Computed values

Ca2Al3Ge (Pmm2, orthorhombic) / DFT-r2SCAN / mean Bader basin volume V_Bader of Ca 15.4 Å³ / mean Bader basin volume V_Bader of Al 21.3 Å³ / mean Bader basin volume V_Bader of Ge 39.5 Å³
MgCoCr4O8 (I-4m2) / r²SCAN+U / mean Bader basin volume V_Bader of Mg 5.2 Å³ / mean Bader basin volume V_Bader of Co 11.2 Å³ / mean Bader basin volume V_Bader of Cr 7.6 Å³ / mean Bader basin volume V_Bader of O 12.3 Å³
Nb8Zn (I4/mmm, tetragonal) / DFT-r2SCAN / mean Bader basin volume V_Bader of Nb 17.8 Å³ / mean Bader basin volume V_Bader of Zn 16.6 Å³
LiH2SeI (Pmma, orthorhombic) / r²SCAN+rVV10 / mean Bader basin volume V_Bader of Li 4.1 Å³ / mean Bader basin volume V_Bader of H 7.3 Å³ / mean Bader basin volume V_Bader of Se 34.1 Å³ / mean Bader basin volume V_Bader of I 50.7 Å³
Zn3AsIBr2 (Pm, monoclinic) / r²SCAN+rVV10 / mean Bader basin volume V_Bader of Zn 15.8 Å³ / mean Bader basin volume V_Bader of As 30.1 Å³ / mean Bader basin volume V_Bader of I 44.3 Å³ / mean Bader basin volume V_Bader of Br 37.9 Å³
Mg2InIrO6 (R3, rhombohedral) / DFT-r2SCAN / mean Bader basin volume V_Bader of Mg 4.7 Å³ / mean Bader basin volume V_Bader of In 11.8 Å³ / mean Bader basin volume V_Bader of Ir 11.5 Å³ / mean Bader basin volume V_Bader of O 12.9 Å³
CsMgPO4 (Pnma, orthorhombic) / DFT-r2SCAN / mean Bader basin volume V_Bader of Cs 37.0 Å³ / mean Bader basin volume V_Bader of Mg 5.0 Å³ / mean Bader basin volume V_Bader of P 2.7 Å³ / mean Bader basin volume V_Bader of O 18.4 Å³
BaSrSi4O4N4 (P1, triclinic) / DFT-r2SCAN / mean Bader basin volume V_Bader of Ba 24.3 Å³ / mean Bader basin volume V_Bader of Sr 18.0 Å³ / mean Bader basin volume V_Bader of Si 3.0 Å³ / mean Bader basin volume V_Bader of O 16.9 Å³ / mean Bader basin volume V_Bader of N 16.3 Å³
BaIrZn2Al (P4/mmm, tetragonal) / DFT-r2SCAN / mean Bader basin volume V_Bader of Ba 27.7 Å³ / mean Bader basin volume V_Bader of Ir 34.5 Å³ / mean Bader basin volume V_Bader of Zn 19.8 Å³ / mean Bader basin volume V_Bader of Al 13.2 Å³
AmIrIn (P-62m, hexagonal) / DFT-r2SCAN / mean Bader basin volume V_Bader of Am 20.9 Å³ / mean Bader basin volume V_Bader of Ir 25.6 Å³ / mean Bader basin volume V_Bader of In 19.3 Å³
Pr(NO3)3·6H2O (P-1, triclinic) / r²SCAN+rVV10 / mean Bader basin volume V_Bader of N 5.7 Å³ / mean Bader basin volume V_Bader of H 1.8 Å³ / mean Bader basin volume V_Bader of Pr 16.1 Å³ / mean Bader basin volume V_Bader of O 16.1 Å³
Ti10CoSnSb4 (I422, tetragonal) / DFT-r2SCAN / mean Bader basin volume V_Bader of Ti 12.7 Å³ / mean Bader basin volume V_Bader of Co 19.3 Å³ / mean Bader basin volume V_Bader of Sn 25.2 Å³ / mean Bader basin volume V_Bader of Sb 28.6 Å³
Ba2BiV3O11 (P21/c) / DFT-r2SCAN / mean Bader basin volume V_Bader of Ba 24.4 Å³ / mean Bader basin volume V_Bader of Bi 18.1 Å³ / mean Bader basin volume V_Bader of V 7.5 Å³ / mean Bader basin volume V_Bader of O 16.0 Å³
HfTiRh4Zn2 (P4/mmm, tetragonal) / DFT-r2SCAN / mean Bader basin volume V_Bader of Hf 11.9 Å³ / mean Bader basin volume V_Bader of Ti 9.1 Å³ / mean Bader basin volume V_Bader of Rh 17.9 Å³ / mean Bader basin volume V_Bader of Zn 11.5 Å³
Sr2Pd3ZnSn4 (P-4m2) / DFT-r2SCAN / mean Bader basin volume V_Bader of Sr 19.8 Å³ / mean Bader basin volume V_Bader of Pd 24.6 Å³ / mean Bader basin volume V_Bader of Zn 18.6 Å³ / mean Bader basin volume V_Bader of Sn 25.4 Å³
Li2MgGeS4 (Pmn2_1, orthorhombic) / DFT-r2SCAN / mean Bader basin volume V_Bader of Li 3.6 Å³ / mean Bader basin volume V_Bader of Mg 6.5 Å³ / mean Bader basin volume V_Bader of Ge 12.8 Å³ / mean Bader basin volume V_Bader of S 35.0 Å³
SbO(PO4) (P2_12_12_1, orthorhombic) / DFT-r2SCAN / mean Bader basin volume V_Bader of Sb 8.5 Å³ / mean Bader basin volume V_Bader of P 2.7 Å³ / mean Bader basin volume V_Bader of O 15.0 Å³
SrAg2O4 (I4_1/a, tetragonal) / DFT-r2SCAN / mean Bader basin volume V_Bader of Ag 14.1 Å³ / mean Bader basin volume V_Bader of Sr 16.2 Å³ / mean Bader basin volume V_Bader of O 12.9 Å³
C34H22S4 (C2/m, monoclinic) / r²SCAN+rVV10 / mean Bader basin volume V_Bader of C 11.1 Å³ / mean Bader basin volume V_Bader of H 6.5 Å³ / mean Bader basin volume V_Bader of S 23.8 Å³
YNiRuP2 (I-4m2, tetragonal) / DFT-r2SCAN / mean Bader basin volume V_Bader of Y 14.0 Å³ / mean Bader basin volume V_Bader of Ni 11.5 Å³ / mean Bader basin volume V_Bader of Ru 16.1 Å³ / mean Bader basin volume V_Bader of P 16.1 Å³
FeIr5 (Cmmm) / DFT-r2SCAN / mean Bader basin volume V_Bader of Fe 9.1 Å³ / mean Bader basin volume V_Bader of Ir 14.9 Å³
CePu3I8 (C2/m, monoclinic) / r²SCAN+rVV10 / mean Bader basin volume V_Bader of Ce 24.6 Å³ / mean Bader basin volume V_Bader of Pu 25.0 Å³ / mean Bader basin volume V_Bader of I 48.3 Å³
Cu2AuGe (Pnma) / DFT-r2SCAN / mean Bader basin volume V_Bader of Cu 12.0 Å³ / mean Bader basin volume V_Bader of Au 19.2 Å³ / mean Bader basin volume V_Bader of Ge 15.1 Å³
Li4DyTm3S8 (R-3m, rhombohedral) / DFT-r2SCAN / mean Bader basin volume V_Bader of Li 3.9 Å³ / mean Bader basin volume V_Bader of Dy 15.1 Å³ / mean Bader basin volume V_Bader of Tm 14.0 Å³ / mean Bader basin volume V_Bader of S 30.6 Å³
Ni9Se8 (Fm-3m) / DFT-r2SCAN / mean Bader basin volume V_Bader of Ni 12.2 Å³ / mean Bader basin volume V_Bader of Se 22.3 Å³
CoIr4Ga3 (I4/mmm, tetragonal) / DFT-r2SCAN / mean Bader basin volume V_Bader of Co 9.6 Å³ / mean Bader basin volume V_Bader of Ir 17.6 Å³ / mean Bader basin volume V_Bader of Ga 9.6 Å³
Mg30CdZnO32 (P4/mmm, tetragonal) / DFT-r2SCAN / mean Bader basin volume V_Bader of Mg 4.5 Å³ / mean Bader basin volume V_Bader of Cd 12.3 Å³ / mean Bader basin volume V_Bader of Zn 8.5 Å³ / mean Bader basin volume V_Bader of O 14.0 Å³
CaMgZn (Pnma, orthorhombic) / DFT-r2SCAN / mean Bader basin volume V_Bader of Ca 16.3 Å³ / mean Bader basin volume V_Bader of Mg 12.5 Å³ / mean Bader basin volume V_Bader of Zn 44.7 Å³
KCeON (R3m, rhombohedral) / DFT-r2SCAN / mean Bader basin volume V_Bader of K 20.2 Å³ / mean Bader basin volume V_Bader of Ce 16.8 Å³ / mean Bader basin volume V_Bader of O 16.9 Å³ / mean Bader basin volume V_Bader of N 17.4 Å³
Sr2CuIn (Amm2, orthorhombic) / DFT-r2SCAN / mean Bader basin volume V_Bader of Sr 24.7 Å³ / mean Bader basin volume V_Bader of Cu 36.0 Å³ / mean Bader basin volume V_Bader of In 45.8 Å³
ScPd2In2 (R-3m, rhombohedral) / DFT-r2SCAN / mean Bader basin volume V_Bader of Sc 11.4 Å³ / mean Bader basin volume V_Bader of Pd 20.7 Å³ / mean Bader basin volume V_Bader of In 20.1 Å³
CsNa2SbS4 (I-42m, tetragonal) / r²SCAN+rVV10 / mean Bader basin volume V_Bader of Cs 36.7 Å³ / mean Bader basin volume V_Bader of Na 11.1 Å³ / mean Bader basin volume V_Bader of Sb 18.8 Å³ / mean Bader basin volume V_Bader of S 39.0 Å³